Task: estimate the r2SCAN result for MnTaGaC (P-3m1).
Answer: net moment 0.60 μB per atom

Task: estimate the HISS+SOC result for ScPtAl (P-62m).
Answer: volume 17.3 Å³ per atom